Simulation summary

We ran the study of adsorption in HSE06 (starting from r2SCAN's structures) on a (01-12)-oriented surface of Sr7Bi2O12 in R32 (slab: large) and found that its adsorption energy of H by HSE06 is -1.81 eV.

We ran the study of adsorption in HSE06 (starting from r2SCAN's structures) on a (001)-oriented surface of Ti5Al7 in C2/m and found that its adsorption energy of H by HSE06 is -0.51 eV, its adsorption energy of N by HSE06 is -1.41 eV and its adsorption energy of H less that of N by HSE06 is 0.91 eV.

We ran the study of adsorption in HSE06 (starting from r2SCAN's structures) on a (0001)-oriented surface of Ag5Cl in P-3m1 and found that its adsorption energy of H by HSE06 is 0.00 eV, its adsorption energy of CO by HSE06 is -0.01 eV and its adsorption energy of H less that of CO by HSE06 is 0.00 eV.

We ran the study of adsorption in HSE06 (starting from r2SCAN+rVV10's structures) on the (100) surface of La6SnTe7 in P21 (remark: at this coverage) and found that its adsorption energy of H by HSE06 is -0.28 eV.

When a (12-1)-oriented surface of LaYV2O6 in P21/m (slab: large) is calculated with the study of adsorption in HSE06 (starting from r2SCAN's structures), the adsorption energy of H by HSE06 is -0.11 eV.

We ran the study of adsorption in HSE06 (starting from r2SCAN's structures) on a (112)-oriented surface of Cu3Ge (copper germanide) in I4/mmm and found that its adsorption energy of H by HSE06 is -0.24 eV, its adsorption energy of S by HSE06 is -0.46 eV and its adsorption energy of H less that of S by HSE06 is 0.23 eV.

When a (0001)-oriented surface of Pd4Bi in R-3m is calculated with the study of adsorption in HSE06 (starting from r2SCAN's structures), the adsorption energy of H by HSE06 is -0.68 eV, the adsorption energy of S by HSE06 is -0.47 eV and the adsorption energy of H less that of S by HSE06 is -0.21 eV.

We ran the study of adsorption in HSE06 (starting from r2SCAN's structures) on the (010) surface of ZrGaSi in Cmcm and found that its adsorption energy of H by HSE06 is 0.06 eV.